Computed values

formula, method, remark, result
gas-phase ligand-exchange reaction NbBr5 + Si2H6 → NbHBr4 + SiH3SiH2Br, ωB97M-V//ωB97X-D3(BJ), not checked against measurements, enthalpy of reaction at 298 K 0.8 kJ mol⁻¹; free enthalpy of reaction Δ_rG at 100 °C and 1 bar -9.7 kJ mol⁻¹; free enthalpy of reaction Δ_rG at 200 °C and 1 bar -12.3 kJ mol⁻¹; free enthalpy of reaction Δ_rG at 300 °C and 1 bar -15.0 kJ mol⁻¹; free enthalpy of reaction Δ_rG at 400 °C and 1 bar -17.6 kJ mol⁻¹
gas-phase formation of Rh(HCOO)(PF3)2 and HCl from RhCl(PF3)2 and HCOOH by protonolysis, PW6B95-D3(BJ)//ωB97X-D3(BJ), the same calculation in ωB97M-V missed its lab check on transition metals' reaction enthalpies, enthalpy of reaction at 298 K -17.1 kJ mol⁻¹